Calculations on the reaction Ru(dmbd)(CO)3 → RuC9H10O3* (in which its C bonds to the surface's O; Ru(dmbd)(CO)3 = tricarbonyl(2,3-dimethylbutadiene)ruthenium) on bare amorphous Al2O3 (1.11 nm² cell) with r2SCAN+rVV10 (remark: one patch of a glass that a learned potential made) yield a Bader atomic charge of the Ru atom taking part in the reaction, at the transition state of 0.84 e.

With r2SCAN+rVV10, we obtain for the reaction [C6H15O3Si]* + HfCp2Me2 → Me* + [C6H15O3Si]Hf(C5H5)2Me* (HfCp2Me2 = bis(cyclopentadienyl)dimethylhafnium) at a full inhibitor layer of trimethoxy(propyl)silane (bound by Si(nPr)(OMe)3 → SiC6H15O3* + ½ H2; 1.9 per nm²) on bare Ru(0001) (1.57 nm² cell) (remark: an unconfirmed saddle) a Bader atomic charge of the Ru atom taking part in the reaction, at the transition state of 0.08 e, a Bader atomic charge of the O atom taking part in the reaction, at the transition state of -1.41 e, a Bader atomic charge of the Hf atom taking part in the reaction, at the transition state of 2.18 e and a Bader atomic charge of the C atom taking part in the reaction, at the transition state of -0.44 e.

With r2SCAN+rVV10, we obtain for the reaction Ru(C5H5)Et(CO)* + H2 → RuH(C5H5)(CO)* + C2H6 on AlN(0001), with NH2 on three in four of the top Al atoms and NH3 on the rest, carrying the product of RuCpEt(CO)2 → Ru(C5H5)Et(CO)* + CO (surface cell area 1.00 nm²) (remark: the polar slab has an unscreened field; the precursor's own reaction is doubtful) a Bader atomic charge of the Ru atom taking part in the reaction, at the transition state of 0.70 e and a Bader atomic charge of the C atom taking part in the reaction, at the transition state of -0.11 e.